Calculated properties

At the HSE06 on r2SCAN+rVV10 geometries level, 1L AlInTe3 (α-In2Se3 prototype, bottom→top Te-Al-Te-In-Te) (relative to the polar form with its fourfold metal at the bottom, AbCaB form (both metals sixfold, middle anion centred), on the polar lattice) (remark: not checked against measurements) shows a total energy referenced to the polar state of 380.31 meV per 5-atom cell. According to r²SCAN, Ga2Se3 (monolayer, structure type α-In2Se3) (at -2% biaxial strain, in a form with both metals fourfold, on the polar form's lattice) (remark: not checked against measurements) has a total energy referenced to the polar state of 54.16 meV per 5-atom cell. According to r2SCAN+rVV10, Al2Te3 (monolayer, structure type α-In2Se3) (in a form that is polar, but stacked as AbBaC, on its own relaxed lattice) (remark: not checked against measurements) has a total energy referenced to the polar state of 2.75 meV per 5-atom cell. At the GGA-PBEsol level, Ga2SSe2 monolayer, α-In2Se3 structure, sulfur-gallium-selenium-gallium-selenium from the bottom (polar form = the one with the fourfold metal at the bottom, this one polar too but AbBaC-stacked, on a lattice relaxed for itself) (remark: not checked against measurements) shows a total energy referenced to the polar state of 4.53 meV per 5-atom cell. At the GGA-PBEsol level, an α-In2Se3-type monolayer of In2SSe2 (S-In-Se-In-Se from the bottom) (the polar form is the one with its fourfold metal below, in a form that is polar, but stacked as AbBaC, on its own relaxed lattice) (remark: not checked against measurements) shows a total energy referenced to the polar state of 4.89 meV per 5-atom cell. At the r²SCAN level, an α-In2Se3-type monolayer of Ga2Se2Te (Se-Ga-Te-Ga-Se from the bottom) (in a form with sixfold metals and the middle anion centred (AbCaB), on its own relaxed lattice) (remark: not checked against measurements; rough, as the gap is nearly or fully closed; the gap closes away from the polar form, so it's sensitive to the k-mesh; the polar form is unstable) shows a total energy referenced to the polar state of 186.60 meV per 5-atom cell. According to r²SCAN, an α-In2Se3-type monolayer of AlInSeTe2 (Te-Al-Se-In-Te from the bottom) (the polar form is the one with its fourfold metal below, in a form with sixfold metals and the middle anion centred (AbCaB), on the polar form's lattice) (remark: not checked against measurements) has a total energy referenced to the polar state of 741.69 meV per 5-atom cell. According to GGA-PBEsol, Al2Se2Te monolayer, α-In2Se3 structure, selenium-aluminum-tellurium-aluminum-selenium from the bottom (in a form that is polar, but stacked as AbBaC, on the polar form's lattice) (remark: not checked against measurements; the gap closes away from the polar form, so it's sensitive to the k-mesh) has a total energy referenced to the polar state of -11.55 meV per 5-atom cell. At the GGA-PBEsol level, 1L GaInSe3 (α-In2Se3 prototype, bottom→top Se-Ga-Se-In-Se) (switched polar state on its own relaxed lattice, vs. the polar state with its 4-fold metal below) (remark: not checked against measurements) shows a total energy referenced to the polar state of 343.15 meV per 5-atom cell. At the r²SCAN level, an α-In2Se3-type monolayer of GaInSe2Te (Se-Ga-Te-In-Se from the bottom) (the polar form is the one with its fourfold metal below, in a form with the polarity reversed, on its own relaxed lattice) (remark: not checked against measurements; rough, as the gap is nearly or fully closed; the gap closes away from the polar form, so it's sensitive to the k-mesh) shows a total energy referenced to the polar state of 289.05 meV per 5-atom cell. At the GGA-PBEsol level, Al2SeTe2 monolayer, α-In2Se3 structure, selenium-aluminum-tellurium-aluminum-tellurium from the bottom (polar AbBaC form in the polar form's cell, polar form meaning the one with the fourfold metal on the bottom side) (remark: not checked against measurements; rough, as the gap is nearly or fully closed; the gap closes away from the polar form, so it's sensitive to the k-mesh) shows a total energy referenced to the polar state of -6.03 meV per 5-atom cell. At the GGA-PBEsol level, 1L AlInSe3 (α-In2Se3 prototype, bottom→top Se-Al-Se-In-Se) (polar form: fourfold metal down, structure: reversed, fourfold metal up, lattice of the polar form) (remark: not checked against measurements) shows a total energy referenced to the polar state of 16.20 meV per 5-atom cell and a change in electrostatic potential from the vacuum below to the vacuum above of 1.442 V.